At the r2SCAN+rVV10 level, Sn3S (space group #167) shows a density of states within about 0.2 eV of the Fermi energy of 0.490 states/eV per atom.
According to HISS, MgPtIn (space group #216) has a calculated bandgap of 0.0 eV.
According to r2SCAN+D3(BJ), Ag2UO4 (space group #139) has a CBM effective mass of 0.49 m0.
At the TASK level, BaInAlTe4 (space group #125) shows a hole effective mass (harmonic mean over directions) of 0.634 m0.